According to PBE, intermetallic NaAu5 in P6/mmm has a volume of 21 Å³ per atom.